Calculated properties

r²SCAN gives NaCr₅S₈ in Cm, No. 8 an energy above hull of 13 meV/atom, a cohesive energy of 4.11 eV/atom and a density of 3.52 g/cm³.

r²SCAN predicts that LaPt₄B in P6/mmm, No. 191 has a states at the Fermi level of 0.28 per eV per atom.

HSE06 gives ordered Ba₀.₄Sr₀.₆Nb₂O₆ in P1, No. 1 a calculated band gap of 3.62 eV. Experimentally, Ba0.4Sr0.6Nb2O6 (alloy, tetragonal tungsten bronze, P4bm) has an optical gap of 3.85 eV (single crystal, spectroscopic ellipsometry).

r²SCAN predicts that LaRuCuGa₂ in P4/nmm, No. 129 has a resistivity times mean free path along worst axis of 20.5 ×10⁻¹⁶ Ω m².

r²SCAN predicts that Y2Co3AlGe4 in P-4m2 has a mean Bader basin volume (Y) of 15.0 Å³, a mean Bader basin volume (Co) of 14.9 Å³, a mean Bader basin volume (Al) of 8.5 Å³ and a mean Bader basin volume (Ge) of 20.0 Å³.

r²SCAN predicts that Cu₁₁P₃ in Amm2, No. 38 has a volume of 11.8 Å³ per atom.

HSE06 predicts that Cu₂S₂O₇ in C2/c, No. 15 has a calculated band gap of 3.77 eV.

r²SCAN predicts that LaRu₂GeP in I4mm, No. 107 has an absorption of a small sphere in water (400 to 700 nm) of 13 μm²/μm³ and an absorption of a small sphere in water (700 to 1350 nm) of 7.2 μm²/μm³.

r²SCAN predicts that YScPt4Ga2 in P-6m2 has an absorption of a small sphere in water (400 to 700 nm) of 19 μm²/μm³ and an absorption of a small sphere in water (700 to 1350 nm) of 6.0 μm²/μm³.

r²SCAN+U predicts that Mn₂O₃F in Imma, No. 74 has a site moments (F) of 0.05 μB.

r²SCAN+rVV10 gives NaH₄I in Immm, No. 71 an energy above hull of 47 meV/atom, a cohesive energy of 2.43 eV/atom, a density of 2.07 g/cm³ and a formation energy with spin-orbit coupling of -0.442 eV/atom.

r²SCAN gives La₂Pd₄GeSb₃ in P4̄m2, No. 115 an electrons per atom (filled shells, La 5d) of 2.1, a band centre from the Fermi level (filled shells, La 5d) of -2.41 eV, an electrons per atom (filled shells, La 4f) of 0.2, a band centre from the Fermi level (filled shells, La 4f) of -1.70 eV, an electrons per atom (filled shells, Pd 4d) of 9.3 and a band centre from the Fermi level (filled shells, Pd 4d) of -3.49 eV.